Simulation summary

Crystal; Symmetry; Case; Method; Remark; Result
lithium disulfide (LiS); No. 194; +3% (0001) biaxial strain; MS-PBEl; -; "hole mass (harmonic mean over directions) 1.014 m_e; energy relative to the unstrained cell 7.933 meV/atom; mean in-plane stress, positive in tension 2.491 GPa"
indium aluminum tungsten oxide InAlWO6; No. 163; +2.4% (11-20) biaxial strain; DFT-PBEsol; doubtful; hole mass (harmonic mean over directions) 2.007 m_e